DFT results

According to r2SCAN, YBi(PO₄)₂ [I4̄m2, no. 119] has a calculated density of 5.39 g/cm^3, a formation energy with respect to competing phases of 22 meV/atom and a cohesive energy of 5.66 eV per atom. At the r²SCAN+rVV10 level, CeCuAs₂ [P4/nmm, no. 129] shows a calculated density of 7.56 g/cm^3, a formation energy with respect to competing phases of -42 meV/atom and a cohesive energy of 4.61 eV per atom.